Computed values

- ZnCu₃O₄ in P4̄m2: DFT (r2SCAN) theoretical density 6.02 g cm⁻³, energy relative to competing phases 33 meV per atom, cohesive energy per atom 4.02 eV atom⁻¹
- Ag2BeSnSe4 in I-4: r2SCAN+rVV10 theoretical density 5.68 g cm⁻³, energy relative to competing phases 15 meV per atom, cohesive energy per atom 3.50 eV atom⁻¹
- Cr₆Se₂S₇ in Pca2₁: r2SCAN+rVV10 theoretical density 4.47 g cm⁻³, energy relative to competing phases 40 meV per atom, cohesive energy per atom 4.26 eV atom⁻¹
- Mg3SbP in R-3: r2SCAN+rVV10 theoretical density 3.13 g cm⁻³, energy relative to competing phases 71 meV per atom, cohesive energy per atom 2.94 eV atom⁻¹
- MoNb₂Te₄ in P2₁/m: r2SCAN+rVV10 theoretical density 7.34 g cm⁻³, energy relative to competing phases 64 meV per atom, cohesive energy per atom 4.63 eV atom⁻¹, density of states at the Fermi level 0.19 per eV per atom
- Bi₂Au₃Cs₃ in Ibam: DFT (r2SCAN) theoretical density 6.91 g cm⁻³, energy relative to competing phases 58 meV per atom, cohesive energy per atom 2.52 eV atom⁻¹
- Ba3Mo2O8 in C2: r2SCAN+U theoretical density 5.53 g cm⁻³, energy relative to competing phases 73 meV per atom
- AlNiCu₂Se₄ in I4̄: DFT (r2SCAN) theoretical density 5.26 g cm⁻³, energy relative to competing phases 37 meV per atom, cohesive energy per atom 3.75 eV atom⁻¹, density of states at the Fermi level 0.26 per eV per atom
- RuGd₂O₅ in C2/m: DFT (r2SCAN) theoretical density 7.62 g cm⁻³, energy relative to competing phases 28 meV per atom, cohesive energy per atom 6.37 eV atom⁻¹
- Mo₆SnS₈ in R3̄: r2SCAN+rVV10 theoretical density 5.69 g cm⁻³, energy relative to competing phases 30 meV per atom, cohesive energy per atom 5.04 eV atom⁻¹, density of states at the Fermi level 0.71 per eV per atom
- Ni₂BaSiO₆ in R3̄m: r2SCAN+U theoretical density 4.99 g cm⁻³, energy relative to competing phases 47 meV per atom, density of states at the Fermi level 0.07 per eV per atom
- cubic FeGe: DFT (r2SCAN) theoretical density 8.10 g cm⁻³, cohesive energy per atom 4.16 eV atom⁻¹, density of states at the Fermi level 0.302 per eV per atom
- Fe5Si2S in P4/nmm: DFT (r2SCAN) theoretical density 5.94 g cm⁻³, energy relative to competing phases 65 meV per atom, cohesive energy per atom 4.70 eV atom⁻¹, density of states at the Fermi level 0.37 per eV per atom
- RuCa₂O₅ in P2₁2₁2₁: DFT (r2SCAN) theoretical density 4.35 g cm⁻³, energy relative to competing phases 46 meV per atom, cohesive energy per atom 5.25 eV atom⁻¹
- LiSi₂BN₄ in I4̄: DFT (r2SCAN) theoretical density 3.28 g cm⁻³, energy relative to competing phases 240 meV per atom, cohesive energy per atom 5.63 eV atom⁻¹
- AgMn₈La₂₀C₁₂Sb₇ in Fm3̄m: DFT (r2SCAN) theoretical density 6.43 g cm⁻³, energy relative to competing phases 9 meV per atom, cohesive energy per atom 5.20 eV atom⁻¹, density of states at the Fermi level 0.55 per eV per atom
- Rh₂BaSiS₆ in P1̄: DFT (r2SCAN) theoretical density 4.07 g cm⁻³, energy relative to competing phases 84 meV per atom, cohesive energy per atom 4.54 eV atom⁻¹
- NbCr₄Ni₃O₁₂ in R3: r2SCAN+U theoretical density 5.56 g cm⁻³
- anatase (TiO₂): r2SCAN+U theoretical density 3.86 g cm⁻³, energy relative to competing phases -151 meV per atom [experimental value: density = 3.8 g/cm³ (anatase)]
- RuWO4 in P21212: r2SCAN+U theoretical density 9.20 g cm⁻³, energy relative to competing phases 36 meV per atom
- MgCo2Si4O10F2 in C2/m: r2SCAN+U+rVV10 theoretical density 3.37 g cm⁻³, energy relative to competing phases 7 meV per atom
- Mn₂SiO₅ in I4₁/a: r2SCAN+U theoretical density 4.07 g cm⁻³
- BaFeZnAs2 in P4/nmm: revTPSS theoretical density 6.40 g cm⁻³, density of states at the Fermi level 0.09 per eV per atom
- GeTa₂O₇ in P4₂/mmc: r2SCAN+rVV10 theoretical density 7.23 g cm⁻³, energy relative to competing phases 230 meV per atom, cohesive energy per atom 6.60 eV atom⁻¹
- Cu3GaO6 in Pna21: DFT (r2SCAN) theoretical density 6.00 g cm⁻³, cohesive energy per atom 4.05 eV atom⁻¹
- 2H-CuFeO2 in P63/mmc: r2SCAN+U theoretical density 5.50 g cm⁻³, energy relative to competing phases 12 meV per atom [experimental value: CuFeO2 (delafossite, R-3m): density = 5.41 g/cm³]
- TiCoZnSb2 in Pm: r2SCAN+rVV10 theoretical density 6.91 g cm⁻³, energy relative to competing phases 64 meV per atom, cohesive energy per atom 3.80 eV atom⁻¹, density of states at the Fermi level 0.09 per eV per atom
- RuCa₃O₅ in P2₁2₁2₁: DFT (r2SCAN) theoretical density 4.09 g cm⁻³, energy relative to competing phases 110 meV per atom, cohesive energy per atom 5.45 eV atom⁻¹
- CoBiGeO₅ in Pbam: r2SCAN+U+rVV10 theoretical density 7.88 g cm⁻³, energy relative to competing phases 16 meV per atom
- Ba4TeS5 in C2/m: r2SCAN+rVV10 theoretical density 4.40 g cm⁻³, energy relative to competing phases 155 meV per atom, cohesive energy per atom 4.49 eV atom⁻¹, density of states at the Fermi level 0.32 per eV per atom
- W3Te2 in P21/m, no spin: r2SCAN+rVV10 theoretical density 11.95 g cm⁻³, cohesive energy per atom 5.79 eV atom⁻¹, density of states at the Fermi level 0.412 per eV per atom
- Ni₄Co₂Sr₃P₆ in Immm: DFT (r2SCAN) theoretical density 5.30 g cm⁻³, energy relative to competing phases 10 meV per atom, cohesive energy per atom 4.44 eV atom⁻¹, density of states at the Fermi level 0.60 per eV per atom